Computed values

parallel bilayer of HfS2 on ZrS2 in AbC CaB stacking, sites labeled bottom to top, uppercase for anions and lowercase for cations, strained to the same lattice parameter by HSE06-D3(BJ) on r2SCAN+rVV10 geometries (remark: not checked against measurements; sensitive to the layer spacing, which this method didn't relax) => stacking energy relative to AbC AbC 114.05 meV per unit cell